compound & symmetry & theory & remark & result \\
\hline
hexagonal LaNiSi & P$\bar{6}$m2 & DFT-r2SCAN & - & shear modulus 28 GPa; Young's modulus 76 GPa \\
monoclinic BiRuF$_7$ & P2$_1$/c & r²SCAN+rVV10 & the magnetic order is undecided & net magnetic moment 0.0 μB per atom \\